Calculated properties

LDA gives orthorhombic antipolar Hf0.5Zr0.5O2 (space group No. 61, Pbca) containing barium on 6.25% of its cation sites and charge-balancing oxygen vacancies on 3.12% of its O sites (clamped to the polar phase's (001) plane at -2% biaxial strain, in its own lowest orientation, one quasi-random Hf15Zr15Ba2O62 cell) (remark: not checked against measurements) an energy relative to the polar Pca21 film of -52.6 meV per formula unit.
LDA gives charge-compensated Y-doped tetragonal HfO2 (P42/nmc) with Y on 12.5% of cation sites and vacancies on 3.12% of O sites (clamped to the polar phase's (001) plane at -2% biaxial strain, in its own lowest orientation, one quasi-random Hf28Y4O62 cell) (remark: the same calculation in r2SCAN+rVV10 missed its lab check; the tetragonal cell is distorted, and is tetragonal only on average) an energy relative to the polar Pca21 film of -27.9 meV per formula unit.
r²SCAN gives orthorhombic antipolar Hf0.5Zr0.5O2 (space group No. 61, Pbca) containing strontium on 3.12% of its cation sites and charge-balancing oxygen vacancies on 1.56% of its O sites (clamped to the polar phase's (001) plane at 0% biaxial strain, in its own lowest orientation, one quasi-random Zr16Hf15SrO63 cell) (remark: not checked against measurements) an energy relative to the polar Pca21 film of -12.4 meV per formula unit.
GGA-PBEsol gives polar orthorhombic (Pca21) ZrO2 with Mg on 6.25% of the cation sites and compensating vacancies on 3.12% of the O sites (clamped to the polar phase's (111) plane at 0% biaxial strain, in its own lowest orientation, one quasi-random Zr30Mg2O62 cell) (remark: not checked against measurements) an energy relative to the polar Pca21 film of -1.2 meV per formula unit.